First-principles data

compound  case  method  remark  result
InGaZnO4 quenched into the amorphous state at 3 K ps⁻¹  O atom (of a hydroxyl; neighbours Ga at 1.95 Å (which has 4 O), Zn at 2.05 Å (4 O), Zn at 2.11 Å (4 O); H at 1.021 Å; 1.02 Å from the defect) at an O vacancy holding two H (charge +2; as one H on metal and a hydroxyl; the missing O was bonded to 2 In and 2 Zn; nearest metals In at 2.1 Å, In at 2.1 Å, Zn at 2.2 Å, Zn at 2.5 Å and Ga at 3.4 Å)  HSE06 on r²SCAN geometries  such values missed their lab check; a learned potential made the glass  ¹⁷O NMR quadrupolar coupling parameter C_Q -2.78 MHz; quadrupole asymmetry parameter η 0.86
amorphous indium zinc oxide with an atomic In:Zn ratio of 1:5  O atom (bonded to 2 In and 2 Zn; 3.21 Å from the defect) at an O vacancy (charge +2; the missing O was bonded to 2 In and 2 Zn; nearest metals In at 2.2 Å, Zn at 2.2 Å, In at 2.4 Å, Zn at 2.5 Å and Zn at 3.2 Å)  HSE06 on r²SCAN geometries  such values missed their lab check; a learned potential made the glass; the structure isn't a minimum in HSE06  ¹⁷O NMR quadrupolar coupling parameter C_Q 4.86 MHz
amorphous In-Zn oxide (In:Zn = 1:3)  O atom (bonded to 1 In and 3 Zn; 2.98 Å from the defect) at interstitial H (charge -1; as a hydroxyl; nearest metals Zn at 2.4 Å, Zn at 2.4 Å, Zn at 2.7 Å, Zn at 2.8 Å and Zn at 2.9 Å)  LAK on r²SCAN geometries  such values missed their lab check; a learned potential made the glass; it may ionize in a larger cell; metals trap two of the electrons, and in HSE06 such forms are almost never as stable as charge +1; includes a lasting rearrangement of the glass  ¹⁷O NMR quadrupolar coupling parameter C_Q -2.52 MHz
amorphous indium zinc oxide with an atomic In:Zn ratio of 1:1  O atom (bonded to 3 In and 1 Zn; 3.87 Å from the defect) at an O vacancy (charge 0; the missing O was bonded to 1 In and 2 Zn; nearest metals Zn at 1.4 Å, Zn at 1.7 Å, In at 1.9 Å, Zn at 3.4 Å and Zn at 3.5 Å)  HSE06 on r²SCAN geometries  such values missed their lab check; a learned potential made the glass  ¹⁷O NMR quadrupolar coupling parameter C_Q -2.81 MHz
amorphous gallium zinc oxide with an atomic Ga:Zn ratio of 1:1  O atom (bonded to 2 Ga and 1 Zn; 3.36 Å from the defect) at an O vacancy (charge 0; the missing O was bonded to 1 Ga and 3 Zn; nearest metals Zn at 1.4 Å, Zn at 1.8 Å, Zn at 2.1 Å, Ga at 2.2 Å and Ga at 3.5 Å)  r2SCAN  such values missed their lab check; a learned potential made the glass; the sign means little, as η is near 1  ¹⁷O NMR quadrupolar coupling parameter C_Q 4.62 MHz; quadrupole asymmetry parameter η 0.92
In-Ga-Zn oxide (amorphous, 4:1:1 metal atomic ratio)  O atom (of a hydroxyl; neighbours Ga at 2.05 Å (which has 6 O), In at 2.26 Å (5 O), In at 2.34 Å (6 O); H at 0.991 Å; 0.99 Å from the defect) at interstitial H (charge +1; as a hydroxyl; nearest metals Ga at 2.7 Å, In at 2.7 Å, In at 2.8 Å, In at 2.9 Å and In at 3.0 Å)  r2SCAN  such values missed their lab check; a learned potential made the glass; includes a lasting rearrangement of the glass  ¹⁷O NMR quadrupolar coupling parameter C_Q -4.77 MHz; quadrupole asymmetry parameter η 0.68
In-Ga-Zn oxide (amorphous, 3:2:1 metal atomic ratio)  O atom (bonded to 2 In and 1 Ga; 2.74 Å from the defect) at interstitial H (charge -1; as a hydroxyl; nearest metals Ga at 2.4 Å, Ga at 2.5 Å, In at 2.6 Å, In at 2.9 Å and Ga at 3.3 Å)  r2SCAN  such values missed their lab check; a learned potential made the glass; metals trap two of the electrons, and in HSE06 such forms are almost never as stable as charge +1  ¹⁷O NMR quadrupolar coupling parameter C_Q 5.48 MHz; quadrupole asymmetry parameter η 0.44
amorphous indium zinc oxide with an atomic In:Zn ratio of 1:2  O atom (bonded to 2 In and 2 Zn at 1.99 to 2.20 Å), defect-free, melt-quenched sample 5  HSE06 on r²SCAN geometries  such values missed their lab check; a learned potential made the glass  ¹⁷O NMR quadrupolar coupling parameter C_Q -2.06 MHz
In-Ga-Zn oxide (amorphous, 1:1:4 metal atomic ratio)  O atom (bonded to 2 In and 1 Zn; to 2 In and 2 Zn without the defect; 3.05 Å from the defect) at interstitial H (charge -1; as a hydroxyl; nearest metals Zn at 2.5 Å, Zn at 2.5 Å, In at 2.7 Å, Zn at 2.7 Å and Zn at 2.8 Å)  r2SCAN  such values missed their lab check; a learned potential made the glass; metals trap two of the electrons, and in HSE06 such forms are almost never as stable as charge +1; includes a lasting rearrangement of the glass  ¹⁷O NMR quadrupolar coupling parameter C_Q 4.93 MHz; quadrupole asymmetry parameter η 0.56
amorphous In-Ga oxide (In:Ga = 1:2)  O atom (bonded to 3 Ga at 1.88 to 1.92 Å), defect-free, quenched sample 5  r2SCAN  such values missed their lab check; a learned potential made the glass  ¹⁷O NMR quadrupolar coupling parameter C_Q 7.14 MHz; quadrupole asymmetry parameter η 0.11
In-Ga-Zn oxide (amorphous, 2:1:2 metal atomic ratio)  O atom (bonded to 2 In and 1 Ga at 1.84 to 2.15 Å), defect-free, melt-quenched sample 5  r2SCAN  such values missed their lab check; a learned potential made the glass  ¹⁷O NMR quadrupolar coupling parameter C_Q 5.93 MHz; quadrupole asymmetry parameter η 0.36
amorphous gallium zinc oxide with an atomic Ga:Zn ratio of 5:1  O atom (bonded to 3 Ga; 3.39 Å from the defect) at interstitial H (charge +1; as a hydroxyl; nearest metals Ga at 2.4 Å, Zn at 2.5 Å, Ga at 3.0 Å, Ga at 3.1 Å and Ga at 3.2 Å)  HSE06 on r²SCAN geometries  such values missed their lab check; a learned potential made the glass  ¹⁷O NMR quadrupolar coupling parameter C_Q 5.98 MHz
amorphous indium zinc oxide with an atomic In:Zn ratio of 2:1  O atom (bonded to 3 In and 1 Zn at 2.04 to 2.24 Å), defect-free, melt-quenched sample 3  HSE06 on r²SCAN geometries  such values missed their lab check; a learned potential made the glass  ¹⁷O NMR quadrupolar coupling parameter C_Q -1.50 MHz
amorphous indium gallium oxide with an atomic In:Ga ratio of 1:1  O atom (bonded to 1 In and 2 Ga; 2.48 Å from the defect) at interstitial H (charge +1; as a hydroxyl; nearest metals Ga at 2.4 Å, Ga at 2.5 Å, Ga at 2.5 Å, Ga at 2.6 Å and In at 3.2 Å)  LAK on r²SCAN geometries  such values missed their lab check; a learned potential made the glass  ¹⁷O NMR quadrupolar coupling parameter C_Q 5.01 MHz
amorphous In-Zn oxide (In:Zn = 5:1)  O atom (bonded to 3 In and 1 Zn; 2.93 Å from the defect) at an O vacancy (charge 0; the missing O was bonded to 4 In; nearest metals In at 1.9 Å, In at 1.9 Å, In at 2.3 Å, In at 2.4 Å and In at 3.8 Å)  LAK on r²SCAN geometries  such values missed their lab check; a learned potential made the glass; it may ionize in a larger cell  ¹⁷O NMR quadrupolar coupling parameter C_Q 2.42 MHz
In-Ga-Zn oxide (amorphous, 3:1:1 metal atomic ratio)  O atom (bonded to 3 In; 1.88 Å from the defect) at interstitial H (charge +1; as a hydroxyl; nearest metals In at 2.4 Å, Zn at 2.5 Å, Zn at 2.6 Å, In at 2.6 Å and In at 2.6 Å)  HSE06 on r²SCAN geometries  such values missed their lab check; a learned potential made the glass  ¹⁷O NMR quadrupolar coupling parameter C_Q 5.89 MHz
amorphous gallium zinc oxide with an atomic Ga:Zn ratio of 2:1  O atom (bonded to 2 Ga and 2 Zn; 2.51 Å from the defect) at an O vacancy holding two H (charge 0; as two H on metals; the missing O was bonded to 2 Ga and 2 Zn; nearest metals Ga at 2.2 Å, Ga at 2.4 Å, Zn at 2.5 Å, Zn at 2.6 Å and Ga at 3.6 Å)  HSE06 on r²SCAN geometries  such values missed their lab check; a learned potential made the glass  ¹⁷O NMR quadrupolar coupling parameter C_Q -3.39 MHz
amorphous gallium zinc oxide with an atomic Ga:Zn ratio of 1:2  O atom (bonded to 4 Zn; 3.48 Å from the defect) at an O vacancy (charge +2; the missing O was bonded to 1 Ga and 3 Zn; nearest metals Ga at 2.1 Å, Zn at 2.3 Å, Zn at 2.4 Å, Zn at 2.5 Å and Zn at 3.2 Å)  r2SCAN  such values missed their lab check; a learned potential made the glass  ¹⁷O NMR quadrupolar coupling parameter C_Q 4.15 MHz; quadrupole asymmetry parameter η 0.26
amorphous indium gallium oxide with an atomic In:Ga ratio of 1:5  O atom (bonded to 3 Ga; 2.78 Å from the defect) at an O vacancy (charge +2; the missing O was bonded to 3 Ga; nearest metals Ga at 1.4 Å, Ga at 2.2 Å, Ga at 2.4 Å, Ga at 3.4 Å and Ga at 3.5 Å)  LAK on r²SCAN geometries  such values missed their lab check; a learned potential made the glass; the structure isn't a minimum in HSE06; includes a lasting rearrangement of the glass  ¹⁷O NMR quadrupolar coupling parameter C_Q 5.26 MHz
amorphous Ga2O3  O atom (bonded to 3 Ga; 3.18 Å from the defect) at interstitial H (charge -1; as a hydroxyl; nearest metals Ga at 2.5 Å, Ga at 2.5 Å, Ga at 2.7 Å, Ga at 3.2 Å and Ga at 3.2 Å)  HSE06 on r²SCAN geometries  such values missed their lab check; a learned potential made the glass; metals trap two of the electrons  ¹⁷O NMR quadrupolar coupling parameter C_Q 5.15 MHz
amorphous Ga-Zn oxide (Ga:Zn = 1:5)  O atom (bonded to 4 Zn at 1.92 to 2.07 Å), defect-free, quenched sample 6  r2SCAN  such values missed their lab check; a learned potential made the glass  ¹⁷O NMR quadrupolar coupling parameter C_Q 2.81 MHz; quadrupole asymmetry parameter η 0.48
amorphous In-Ga-Zn oxide (In:Ga:Zn = 1:3:2)  O atom (bonded to 3 Ga; 2.97 Å from the defect) at an O vacancy holding one H (charge +1; as H on metal; the missing O was bonded to 1 Ga and 3 Zn; nearest metals Zn at 1.9 Å, Zn at 1.9 Å, Ga at 2.4 Å, Zn at 3.0 Å and Ga at 3.4 Å)  LAK on r²SCAN geometries  such values missed their lab check; a learned potential made the glass  ¹⁷O NMR quadrupolar coupling parameter C_Q -3.62 MHz
In-Ga-Zn oxide (amorphous, 2:1:3 metal atomic ratio)  O atom (bonded to 2 In and 2 Zn at 1.98 to 2.21 Å), defect-free, melt-quenched sample 6  r2SCAN  such values missed their lab check; a learned potential made the glass  ¹⁷O NMR quadrupolar coupling parameter C_Q 1.20 MHz; quadrupole asymmetry parameter η 0.59
In-Ga-Zn oxide (amorphous, 2:3:1 metal atomic ratio)  O atom (bonded to 2 In and 1 Ga; 3.13 Å from the defect) at an O vacancy (charge 0; the missing O was bonded to 1 In and 2 Ga; nearest metals Ga at 1.6 Å, In at 1.7 Å, Ga at 2.8 Å, Ga at 3.2 Å and Ga at 3.6 Å)  r2SCAN  such values missed their lab check; a learned potential made the glass; includes a lasting rearrangement of the glass  ¹⁷O NMR quadrupolar coupling parameter C_Q 5.53 MHz; quadrupole asymmetry parameter η 0.29